- Tl2Ag2USe4 (space group C2/m): r2SCAN+rVV10 electron density of states mass 4.9 m_e, effective density of conduction states at 300 K 2.7e+20 per cm³, distance to the next conduction band of its spin 0.01 eV, hole mass 4.3 m_e, hole density of states mass 6.0 m_e, effective density of valence states at 300 K 3.7e+20 per cm³
- LiFe2Br6 (space group C2/c): r2SCAN+U+rVV10 electron density of states mass 23 m_e, effective density of conduction states at 300 K 2.8e+21 per cm³, distance to the next conduction band of its spin 0.96 eV, hole mass 21 m_e, hole density of states mass 12 m_e, effective density of valence states at 300 K 1e+21 per cm³
- Zn2NCl (space group I-42d): DFT (r2SCAN) electron density of states mass 0.25 m_e, effective density of conduction states at 300 K 3.1e+18 per cm³, distance to the next conduction band 1.52 eV, hole mass 1.2 m_e, hole density of states mass 2.1 m_e, effective density of valence states at 300 K 7.6e+19 per cm³
- RaF4 (space group R-3m): DFT (r2SCAN) electron density of states mass 21 m_e, effective density of conduction states at 300 K 2.4e+21 per cm³, hole mass 0.98 m_e, hole density of states mass 14 m_e, effective density of valence states at 300 K 1.4e+21 per cm³, distance to the next valence band 0.16 eV